DFT results

Formula & Symmetry & System & Theory & Remark & Result \\
\hline
Au$_{2}$Ag$_{8}$InSb & C2/m & at 5 GPa & PBEsol & doubtful & near-Fermi-level density of states (DOS, window half-width ≈ 0.4 eV) 0.239 states/eV per atom \\
Ti6TaMoGe4 & #12 & - & r²SCAN & - & near-Fermi-level density of states (DOS, window half-width ≈ 0.4 eV) 0.692 states/eV per atom; highest zone-center phonon frequency of the computed cell 320.8 1/cm; ΔH$_{mix}$ relative to Ti$_{3}$MoGe$_{2}$ (Cmmm) and Ti$_{3}$TaGe$_{2}$ (Cmmm) 2.832 meV per atom \\
ZnAu & R$\bar{3}$m & superlattice with a 1 + 1 repeat & HSE06 & - & near-Fermi-level density of states (DOS, window half-width ≈ 0.4 eV) 0.251 states/eV per atom \\
VRuIr$_{2}$O$_{8}$ & Immm & - & PBEsol & - & near-Fermi-level density of states (DOS, window half-width ≈ 0.4 eV) 0.516 states/eV per atom; spin polarization around the Fermi energy 16.23 %; maximum site-projected spin moment 0.447 Bohr magnetons \\
Y6In2GaP3 & C2/m & - & HSE06 & - & near-Fermi-level density of states (DOS, window half-width ≈ 0.4 eV) 0.376 states/eV per atom \\
Zr$_{3}$TiSe$_{2}$Te$_{6}$ & P2/m & -1% biaxial strain parallel to (001) & optB88-vdW & - & near-Fermi-level density of states (DOS, window half-width ≈ 0.4 eV) 0.355 states/eV per atom \\
Ti2IrSi2 & Immm & - & r²SCAN & doubtful: the average over energy may be far from the value at the Fermi level itself, and can even change the other way & near-Fermi-level density of states (DOS, window half-width ≈ 0.4 eV) 0.693 states/eV per atom \\
InSnBi & Cm & - & SOGGA11 & - & near-Fermi-level density of states (DOS, window half-width ≈ 0.4 eV) 0.544 states/eV per atom \\
AgAu2SF2 & Immm & - & r²SCAN & - & near-Fermi-level density of states (DOS, window half-width ≈ 0.4 eV) 0.172 states/eV per atom; highest zone-center phonon frequency of the computed cell 330.9 1/cm \\
ordered Si$_{1.5}$Sn$_{0.5}$C & Cm & - & LDA & - & near-Fermi-level density of states (DOS, window half-width ≈ 0.4 eV) 0.112 states/eV per atom \\
TaTi$_{2}$AlB$_{8}$ & P6/mmm & - & MS-PBEl & - & near-Fermi-level density of states (DOS, window half-width ≈ 0.4 eV) 0.205 states/eV per atom \\
YSc5N6 & P-3m1 & - & optB88-vdW & - & near-Fermi-level density of states (DOS, window half-width ≈ 0.4 eV) 0.035 states/eV per atom \\
SrLi & P4/mmm & - & SCAN & - & near-Fermi-level density of states (DOS, window half-width ≈ 0.4 eV) 0.902 states/eV per atom \\
Ca$_{6}$Mg$_{2}$Cu$_{3}$Ag & I4mm & - & BEEF-vdW & - & near-Fermi-level density of states (DOS, window half-width ≈ 0.4 eV) 0.752 states/eV per atom; ΔH$_{mix}$ relative to Ca$_{3}$MgAg$_{2}$ (P4/mmm) and Ca$_{3}$MgCu$_{2}$ (P4/mmm) 4.513 meV per atom \\
TiRh$_{2}$Sn & Fmmm & - & PBEsol & - & near-Fermi-level density of states (DOS, window half-width ≈ 0.4 eV) 0.609 states/eV per atom \\
LaTe$_{2}$ (lanthanum ditelluride) & Pmmn & in the unit cell of LaSe$_{2}$ & mBEEF & - & near-Fermi-level density of states (DOS, window half-width ≈ 0.4 eV) 0.177 states/eV per atom \\
RhSi$_{2}$ & Fm$\bar{3}$m & - & HSEsol & - & near-Fermi-level density of states (DOS, window half-width ≈ 0.4 eV) 0.233 states/eV per atom \\
La$_{2}$SbO$_{2}$ & I4/mmm & - & PBEsol & - & near-Fermi-level density of states (DOS, window half-width ≈ 0.4 eV) 0.184 states/eV per atom; highest zone-center phonon frequency of the computed cell 528.1 1/cm \\
ZrCu$_{2}$Ni$_{2}$Ga & Imm2 & - & SOGGA & - & near-Fermi-level density of states (DOS, window half-width ≈ 0.4 eV) 0.581 states/eV per atom \\
CdTlCl & P4/nmm & - & LDA & - & near-Fermi-level density of states (DOS, window half-width ≈ 0.4 eV) 0.117 states/eV per atom \\
Ba$_{2}$Sb & I4/mmm & - & r2SCAN+SOC & doubtful & near-Fermi-level density of states (DOS, window half-width ≈ 0.4 eV) 0.493 states/eV per atom \\
LaCr2SiGeC & P4mm & - & HSE06 & - & near-Fermi-level density of states (DOS, window half-width ≈ 0.4 eV) 0.320 states/eV per atom; spin polarization around the Fermi energy 28.08 %; maximum site-projected spin moment 2.304 Bohr magnetons \\
Ru$_{3}$RhSn$_{8}$ & P422 & -1% biaxial strain parallel to (100) & mTASK & - & near-Fermi-level density of states (DOS, window half-width ≈ 0.4 eV) 0.484 states/eV per atom \\
CaAu$_{2}$In & I4/mmm & - & HSE06 & - & near-Fermi-level density of states (DOS, window half-width ≈ 0.4 eV) 0.318 states/eV per atom \\